[PBEsol on HSE06 geometries] 4H-silicon carbide, defect pair of a Ti dopant on a Si site and a Cl dopant on a C site, 4H, charge state -1, spin 1, kk configuration on C and Si sites, near-Cs symmetry: net spin on all the C atoms = 0.39 electrons, net spin on all the Cl atoms = 0.08 electrons, net spin on all the Si atoms = 0.51 electrons, net spin on all the Ti atoms = 1.03 electrons
[r²SCAN+rVV10] α-cristobalite SiO₂(101) with 4.9 single Si-OH groups per nm², reaction O-Mn(iPr-amd)* + H2S → O-Mn(SH)* + HiPr-amd (co-reactant's ligand exchange; following O-H* + Mn(iPr-amd)2 → O-Mn(iPr-amd)* + HiPr-amd; the grafted Mn is bonded to one O and one OH of the surface; iPr-amd = N,N'-diisopropylacetamidinato), 1.63 nm² surface cell (remark: not checked against measurements): adsorption energy before reaction (negative if bound) = -0.46 eV, reaction energy (from the separated reactants to the separated products) = 0.39 eV, reaction energy (from the separated reactants to the separated products, at the best site found) = 0.20 eV, reaction energy (from the separated reactants to the adsorbed products, before desorption) = -1.49 eV, desorption energy of the gaseous product = 1.89 eV
[optB88-vdW//rev-vdW-DF2] CH3 adsorbed on Al-terminated Ni2Al3(10-11) (remark: the same calculation in rev-vdW-DF2 missed its lab check): adsorption energy (negative if bound) = -2.64 eV, formation energy (against CH4(g) and H2(g)) = -0.23 eV
[harmonic transition-state theory on r²SCAN+rVV10//rev-vdW-DF2] loss of an H atom from surface-bound Mo((CH₃)₃CN)2(N(CH₃)₂)2, leaving Mo((CH₃)₃CN)2(CH₃NCH₂)(N(CH₃)₂)* and H* on Mo(110) with a 24.0 B/nm² precoverage, surface cell area 1.75 nm² (remark: the same calculation in rev-vdW-DF2 missed its lab check on clean surfaces' barriers; the search may have missed a lower arrangement of the layer): log10 of the forward rate constant in s⁻¹ (200 °C) = 5.8, log10 of the forward rate constant in s⁻¹ (300 °C) = 7.2, log10 of the forward rate constant in s⁻¹ (400 °C) = 8.2
[rev-vdW-DF2] silicon (001) (clean, 2x1 reconstruction), band of the Si-H stretch of SiH3 bonded to Si (the higher in wavenumber of 2 such; one mode per cell) at the reacting site after the step Si2H6(g) → Si2H5* + H* (at the two atoms of one dimer (bare Si and bare C)), cell area 2.4 nm² (remark: not checked against measurements; the product may have lower forms): infrared intensity (per cell, field normal to the surface) = 0.7 km/mol
[PBEsol (partly with r²SCAN force constants) + T-matrix and Boltzmann transport] beta-Ga2O3 [C2/m], Ir on Ga's site, octahedral Ga site, neutral, 1e20 defects/cm³, averaged over directions (remark: the same calculation in r2SCAN missed its lab check): lattice thermal conductivity at 200 K = 24.2 W/(m K), lattice thermal conductivity at 400 K = 11.3 W/(m K), lattice thermal conductivity at 600 K = 7.48 W/(m K)
[ωB97X-D3(BJ)] the product complex of the gas-phase abstraction RuF5 + CH3 → RuF4 + CH3F, quintet: Ru-F distance (bond that the reaction breaks) = 2.35 Å, Ru-F Mayer bond order (bond that the reaction breaks) = 0.18, C-F distance (bond that the reaction forms) = 1.43 Å, C-F Mayer bond order (bond that the reaction forms) = 0.75
[r²SCAN on r²SCAN+rVV10 geometries] a-SiO_x with x = 1.75 (simulation cell: Si₄₀O₇₀), reaction Si-Si + NH3 → Si-NH2 + H-Si of one molecule with one Si-Si bond, for a typical Si–Si bond of 2.31 Å, with 3 O and 1 Si neighbors on the attacked atom and 3 O and 1 Si on the leaving atom, whose other bonds make angles of 104°, 112° and 113° with this bond (remark: barely checked against measurements; the glass is a bond-switching model; other bonds change too; probably about 0.2 eV too low, to judge by coupled cluster on molecules; includes the molecule's move from another atom, where it may react more easily): activation barrier (from the molecule's lowest state beside the bond) = 2.88 eV
[r²SCAN+rVV10//rev-vdW-DF2] MoOCl4 adsorbed on Si-terminated tetragonal MoSi2(112) precovered with 6.5 Cl per nm², 1.24 nm² cell (remark: the same calculation in rev-vdW-DF2 missed its lab check on clean surfaces; the surface itself rearranges; the layer rearranges into a higher form than its reference, and a lower one may exist; an adsorbed state may be short-lived; may include a further rebuilding of the surface): adsorption energy (negative if bound) = -1.50 eV
[r2SCAN meta-GGA] Ge•(Si₂Ge) dangling bond near the relaxed Si₀.₅Ge₀.₅(001)/SiO₂ boundary, 1.4 Å into the Si0.5Ge0.5 from interface 1, total charge +1, reaction: Ge-H + H on an anion → bare Ge + H2 (remark: one path at one site in one model; the reactants have a lower arrangement; only H's modes are counted; the same calculation in HSE06 missed its lab check): zero-point correction to the forward barrier (with hydrogen) = -0.109 eV, zero-point correction to the forward barrier (with deuterium) = -0.077 eV, zero-point correction to the reverse barrier (with hydrogen) = -0.024 eV, zero-point correction to the reverse barrier (with deuterium) = -0.017 eV, zero-point correction to the reaction energy (with hydrogen) = -0.085 eV, zero-point correction to the reaction energy (with deuterium) = -0.060 eV
[PBE0-D3(BJ)//ωB97X-D3(BJ)] product complex of the gas-phase protolysis RhCp(CO)2 + CH3SH → Rh(CH3S)(CO)2 + CpH, total electron spin 0 (remark: not checked against measurements): enthalpy at 298 K relative to the separated reactants = 11.7 kJ/mol
[r2SCAN meta-GGA] a-InGaO (In:Ga = 1:2), O atom (bonded to 2 In and 2 Ga; 2.97 Å from the defect) at an O vacancy holding one H (charge -1; as H on metal; the missing O was bonded to 3 Ga; nearest metals Ga at 1.9 Å, Ga at 2.1 Å, Ga at 2.4 Å, Ga at 2.7 Å and Ga at 3.4 Å) (remark: not checked against measurements; a learned potential made the glass; it may ionize in a larger cell; metals trap two of the electrons, and in HSE06 such forms are almost never as stable as charge +1; without the cell's charged background, about 0.2 eV higher per unit of positive charge; with the core hole its sign may differ): initial-state O 1s binding-energy shift (relative to its element's mean in the defect-free film) = -0.15 eV, initial-state O 1s binding-energy shift (relative to the same atom without the defect) = -0.39 eV
[rev-vdW-DF2] reaction SiH2Cl2* → SiHCl2* + H* on Si-terminated C54-TiSi2(111) precovered with 3.9 (Cp) per nm², surface cell area 1.82 nm² (remark: the layer has a lower arrangement that the search missed; the barrier may be too high, as the path starts above the reactants' lowest state; the surface itself rearranges; the layer rearranges into a higher form than its reference, and a lower one may exist; the saddle is mainly another motion than the bond's breaking): Si-H distance in the transition state (breaking bond) = 1.57 Å, magnitude of the transition state's imaginary frequency (rigid slab) = 44 cm-1, net Bader charge on the adsorbate in the transition state = -0.21 e, zero-point correction to the forward barrier = -0.03 eV
[PBEsol on HSE06 geometries] wurtzite AlN [P63mc], Ir on Al's site, charge 0, spin 1, about C3v symmetry, nucleus: Ir with 4 N at 2.06 to 2.07 Å, part of the defect and with the most spin (remark: transition-metal guests' couplings missed their lab check; much of the isotropic part may be the PAW potential's error; the PAW potential made test molecules' isotropic parts too large; the orbital term is left out, and may be large; the isotropic part lacks core polarization): isotropic ¹⁹³Ir hyperfine coupling a = -32.3 MHz
[RPBE//r²SCAN+rVV10] hydroxylated monoclinic HfO2(-111), with 2.3 terminal OH, 2.3 bridging OH and 2.3 H2O per nm², reaction O-H* + AlCl3 → O-AlCl2* + HCl (first ligand exchange), 1.31 nm² cell (remark: not checked against measurements; other bonds change too): reaction energy (from the separated reactants to the separated products) = -0.87 eV, reaction energy (from the separated reactants to the adsorbed products, before desorption) = -1.06 eV, desorption energy of the gaseous product = 0.19 eV
[transition-state theory on RPBE] single Mn adatom on the Fe(100) surface (remark: the same calculation in r2SCAN+rVV10 missed its lab check on barriers; functionals disagree on its spin; the prefactor is assumed, and may be tenfold off): rate per path of exchange with a surface atom (25 °C) = 830000 s⁻¹, rate per path of exchange with a surface atom (100 °C) = 1.6e+07 s⁻¹, rate per path of exchange with a surface atom (250 °C) = 4.6e+08 s⁻¹, rate per path of exchange with a surface atom (400 °C) = 3e+09 s⁻¹